Computed values

hydroxylated wurtzite ZnO(0001) with a bridging OH density of 5.6 × 10¹⁴ cm⁻², O atom (bonded to Mo, and to Zn of the surface) of intact adsorbed MoO2Cl2, coverage = 0.92/nm2 | r2SCAN ΔSCF on r2SCAN+rVV10 geometries (remark: its lab check passed, but had no case like this; the slab has an unscreened polarization field; partly dissociated, with a bond stretched by over 18%; a bond of the surface opens) | final-state relaxation term in BE(O 1s) − BE(substrate O 1s): -0.06 eV